Calculated properties

GaCu₃Sr (I4mm) by DFT-r2SCAN -> mass per unit volume 6.375 g/cm³, average nearest-neighbour interatomic distance 2.604 Å, unit cell dimension a 4.401 Å, unit-cell parameter c 9.358 Å, d_avg (Cu site to first-shell neighbours) 2.463 Å
V₂Hf₂CN₂ (Imm2) by DFT-r2SCAN -> mass per unit volume 10.08 g/cm³, average nearest-neighbour interatomic distance 2.080 Å, unit cell dimension a 4.222 Å, b 4.463 Å, unit-cell parameter c 8.726 Å, d_avg (V site to first-shell neighbours) 2.131 Å
V₃Ti (P4/mmm) by DFT-r2SCAN -> mass per unit volume 5.878 g/cm³, average nearest-neighbour interatomic distance 2.641 Å, unit cell dimension a 4.315 Å, unit-cell parameter c 3.045 Å, mean distance between the vanadium site and the 8 closest atoms 2.641 Å
Hg₇Se₂Te₅ (R3m) by DFT-r2SCAN -> mass per unit volume 7.727 g/cm³, average nearest-neighbour interatomic distance 2.772 Å, unit cell dimension a 4.574 Å, unit-cell parameter c 78.29 Å, mean distance between the mercury site and the 4 closest atoms 2.801 Å
InGaNAs (Pm) by DFT-r2SCAN -> mass per unit volume 5.977 g/cm³, average nearest-neighbour interatomic distance 2.171 Å, unit cell dimension a 6.543 Å, b 3.698 Å, unit-cell parameter c 6.683 Å, β angle of the conventional unit cell 110.0 deg
Bi₂Ag₂RbNa₃ (Pm) by DFT-HSE06 -> mass per unit volume 5.214 g/cm³, average nearest-neighbour interatomic distance 3.093 Å, unit cell dimension a 6.164 Å, b 5.972 Å, unit-cell parameter c 6.962 Å, β angle of the conventional unit cell 101.7 deg
AlMg₂CuS₄ (I4̄2m) by DFT-r2SCAN -> mass per unit volume 2.712 g/cm³, average nearest-neighbour interatomic distance 2.319 Å, unit cell dimension a 5.476 Å, unit-cell parameter c 10.92 Å, average nearest-neighbor distance around Mg (CN = 4) 2.432 Å
K₂P₂SO₅ (Imm2) by DFT-PBEsol -> mass per unit volume 1.832 g/cm³, average nearest-neighbour interatomic distance 1.840 Å, unit cell dimension a 6.081 Å
TaW2VP4 (P-6m2) by DFT-r2SCAN -> mass per unit volume 10.37 g/cm³, average nearest-neighbour interatomic distance 2.439 Å, unit cell dimension a 3.232 Å, unit-cell parameter c 12.80 Å, mean distance between the vanadium site and the 6 closest atoms 2.397 Å
TaHf₃C₂N₂ (P4/mmm) by DFT-r2SCAN -> mass per unit volume 13.64 g/cm³, average nearest-neighbour interatomic distance 2.258 Å, unit cell dimension a 3.204 Å, unit-cell parameter c 9.107 Å, mean distance between the tantalum site and the 6 closest atoms 2.264 Å
BiSb₃Te₆ (Cm) by r²SCAN+D3(BJ) -> mass per unit volume 6.564 g/cm³, average nearest-neighbour interatomic distance 3.014 Å, unit cell dimension a 22.51 Å, b 4.286 Å, unit-cell parameter c 7.442 Å, β angle of the conventional unit cell 109.2 deg
FeOCl-type HfNCl by r²SCAN+D3(BJ) -> mass per unit volume 6.629 g/cm³, average nearest-neighbour interatomic distance 2.269 Å, unit cell dimension a 3.471 Å, b 4.105 Å, mean distance between the hafnium site and the 4 closest atoms 2.118 Å